Simulation summary

A neutral Pt-on-Cu antisite (Pt_Cu) (site 2 of 3) in Pt3Cu5 [No. 166] (32-atom cell, Cu-rich) was studied in SOGGA (remark: doubtful: it includes the strain energy of another functional's geometry), where its formation energy equals -0.11 eV.
A neutral In-on-Ga antisite (In_Ga) (site 3 of 3) in InGa3AlN5 [No. 160] (40-atom cell) was studied in r²SCAN, where its mean radial shift ⟨Δr⟩ of the defect's first neighbours (negative if inward) equals 0.141 angstrom and its largest displacement of a host atom equals 0.172 angstrom.
Zr3RhGa5 [No. 189] was studied in PET-OMat-S (machine-learned potential), where its volume equals 17.6 A^3/atom.
Within HSE06, a (100)-oriented Ni2HfGe2 surface [No. 139] (3.8 Å film) is found to have a N(E) within ~0.2 eV of EF of 0.438 states/eV per atom.